First-principles data

SCAN gives Bi2SnSe2S [Imm2] a mean density of states in a window of roughly ±0.4 eV centred on EF of 0.454 states/eV per atom.

LDA (VWN) predicts that a platinum dopant on a cobalt site (Pt_{Co}) in CoSi2 [R-3m] (under -1% of biaxial strain in the (111) plane, 1 in 8) has a mean density of states in a window of roughly ±0.4 eV centred on EF of 0.314 states/eV per atom.

DFT-PBE predicts that a neutral interstitial oxygen atom (O_{i}) in Zr2N [P4_2/mnm] (24-atom cell) has a mean density of states in a window of roughly ±0.4 eV centred on EF of 0.479 states/eV per atom.

DFT (LDA) predicts that a cadmium dopant on a copper site (Cd_{Cu}) (site 4 of 4) in Cu7Pd [Pmmm] (7.14% Cd) has a mean density of states in a window of roughly ±0.4 eV centred on EF of 0.296 states/eV per atom.

DFT (LDA) predicts that Ag2S [P4_32_12] has a mean density of states in a window of roughly ±0.4 eV centred on EF of 0.181 states/eV per atom.

optB88-vdW gives a neutral vacant carbon site (Va_{C}) in HfTiCN [R3m] (28-atom cell) a mean density of states in a window of roughly ±0.4 eV centred on EF of 0.305 states/eV per atom.

DFT (LDA) predicts that Mn5Si3-type Y5Si3 has a mean density of states in a window of roughly ±0.4 eV centred on EF of 0.679 states/eV per atom.

DFT-PBE predicts that a fluorine dopant on a nitrogen site (F_{N}) in HfN [P6_3/mmc] (under -3% of biaxial strain in the (0001) plane, 1 in 18) has a mean density of states in a window of roughly ±0.4 eV centred on EF of 0.312 states/eV per atom.

LDA (VWN) gives a neutral nickel-on-ruthenium antisite defect (Ni_{Ru}) in NiRu [R-3m] (32-atom cell) a mean density of states in a window of roughly ±0.4 eV centred on EF of 1.484 states/eV per atom.

TPSS predicts that a neutral C interstitial in SnPtTe4 [P2/m] (24-atom cell) has a mean density of states in a window of roughly ±0.4 eV centred on EF of 0.414 states/eV per atom.

DFT (LDA) predicts that Pt5SbSi [P4/mmm] has a mean density of states in a window of roughly ±0.4 eV centred on EF of 0.421 states/eV per atom.

DFT-PBEsol predicts that ordered Ba0.5Sr1.5CuO3 [C2] has a mean density of states in a window of roughly ±0.4 eV centred on EF of 0.134 states/eV per atom.

revTPSS gives ordered Si0.5Ge0.25Sn0.25 [P3m1] (remark: doubtful: the average over energy may be far from the value at the Fermi level itself, and can even change the other way) a mean density of states in a window of roughly ±0.4 eV centred on EF of 0.136 states/eV per atom.

revPBE+D3(BJ) predicts that a neutral Mg vacancy (next to 8 Cu and 4 Mg) in Mg3Cu5 [C222] (32-atom cell) has a mean density of states in a window of roughly ±0.4 eV centred on EF of 0.301 states/eV per atom.

DFT-PBEsol predicts that Al substituting for Ge in Ge2SiC [P-4m2] (1 in 16) has a mean density of states in a window of roughly ±0.4 eV centred on EF of 0.138 states/eV per atom.

rVV10 gives a chlorine dopant on a tellurium site (Cl_{Te}) in ordered HfSSe0.5Te0.5 [P3m1] (1 in 4) a mean density of states in a window of roughly ±0.4 eV centred on EF of 0.301 states/eV per atom.